Simulation summary

the HfO5Y2 (001) surface (Cmcm) (thickness t = 5.4 Å) was studied in MACE-MPA-0 (machine-learned potential), where its surface energy equals 1.39 J/m².
the AlCY (110) surface (Cmcm) (thickness t = 16.2 Å) was studied in r²SCAN, where its surface energy equals 2.17 J/m².
the AgPRb2S4 (001) surface (P-1) (thickness t = 10.1 Å) was studied in HSEsol (remark: doubtful: it includes the strain energy of another functional's geometry), where its surface energy equals 0.16 J/m².
Within rev-vdW-DF2, the (110) surface of WSnS3Se (Imm2) (15.3 Å film) (remark: doubtful: it includes the strain energy of another functional's geometry) is found to have a surface energy of 0.38 J/m².
Within PET-MAD-S 1.6 (machine-learned potential), the BiGaSr4 (010) surface (C2/c) (thickness t = 14.7 Å) is found to have a surface energy of 0.34 J/m².
the BeP2Sr2 (100) surface (Cmc2_1) (thickness t = 3.9 Å) was studied in PET-OMAD-S (machine-learned potential), where its surface energy equals 0.70 J/m².
Within PET-OMat-S+D3(BJ) (machine-learned potential), the AgBaBiTe3 (010) surface (P2_1/m) (thickness t = 9.0 Å) is found to have a surface energy of 0.54 J/m².
Within r²SCAN, the (101) surface of CsHS (I4/m) (6.0 Å film) is found to have a surface energy of 0.18 J/m².
the AlGa2Li3O6 (010) surface (Cm) (thickness t = 4.6 Å) was studied in r²SCAN, where its surface energy equals 1.00 J/m².
the CaIn7Pd2 (100) surface (I4/mmm) (thickness t = 6.9 Å) was studied in HSE06 (remark: doubtful: it includes the strain energy of another functional's geometry), where its surface energy equals 0.76 J/m².
The (100) surface of Ca2Ir2In (P4/mbm) (13.7 Å film) was studied in HSE12s (remark: doubtful: it includes the strain energy of another functional's geometry), where its surface energy equals 1.12 J/m².
the GeLaPt2 (110) surface (Pnma) (thickness t = 7.7 Å) was studied in r²SCAN+SOC (remark: doubtful: it includes the strain energy of another functional's geometry), where its surface energy equals 1.10 J/m².
Within MACE-MPA-0 (machine-learned potential), the (100) surface of LiRuO3 (Pnma) (10.3 Å film) is found to have a surface energy of 0.92 J/m².
the Mo4NbRu2Ti (10-10) surface (R-3m) (thickness t = 3.8 Å) was studied in PBEsol, where its surface energy equals 2.75 J/m².
Within optB88-vdW, the N2Zr3 (0001) surface (R-3c) (thickness t = 10.4 Å) (remark: doubtful: it includes the strain energy of another functional's geometry) is found to have a surface energy of 2.68 J/m².
the AgAlGa2La (100) surface (I-4m2) (thickness t = 8.5 Å) was studied in r²SCAN, where its surface energy equals 1.26 J/m².
the Al4AuPd (101) surface (P4/mmm) (thickness t = 3.4 Å) was studied in optB88-vdW (remark: doubtful: it includes the strain energy of another functional's geometry), where its surface energy equals 1.07 J/m².
the Ag3Cu7 (110) surface (P4mm) (thickness t = 5.8 Å) was studied in PBEsol, where its surface energy equals 1.47 J/m².
Within PBEsol, the Fe3Pd2Pt (110) surface (Pmmm) (thickness t = 8.7 Å) is found to have a surface energy of 2.05 J/m².
Within PBEsol, the ordered LaSe0.8S0.2 (100) surface (I4/mmm) (thickness t = 4.2 Å) is found to have a surface energy of 1.03 J/m².
The (001) facet of SnS (stannous sulfide) (P4/nmm) (thickness t = 5.7 Å) was studied in HSE06 (remark: doubtful: it includes the strain energy of another functional's geometry), where its surface energy equals -0.05 J/m².
Within HSE06, the (001) facet of Mg2SiO4 (dimagnesium silicate) (Fddd) (thickness t = 5.4 Å) is found to have a surface energy of 1.09 J/m².
The (001) surface of Hf2Au3 (P4/nmm) (14.9 Å film) was studied in PBEsol, where its surface energy equals 2.82 J/m².
Within optB88-vdW, the (110) surface of Zr2MoAu (P4/mmm) (9.6 Å film) (remark: doubtful: it includes the strain energy of another functional's geometry) is found to have a surface energy of 1.89 J/m².